Calculated properties

Q: What does a mean-field microkinetic model on r²SCAN+rVV10//rev-vdW-DF2 (worse than guessing on published processes) give for thermal ALD of TiSi2 on Si/Ti-terminated C54-TiSi2(131) (axes a < b < c) from TiI4, then SiCl4, then H2 (doses: 10 Pa for 2 s then 100 Pa for 10 s then 100 Pa for 10 s, with 5 s purges) (remark: this model missed its lab check; some by-products' volatility is assumed; etching; that may be false, as this functional puts deposition too far uphill; etching may be this functional's error)?
A: The net Si growth per cycle (400 °C) is -0.51 atoms/nm² and the net Ti growth per cycle (400 °C) is -0.26 atoms/nm².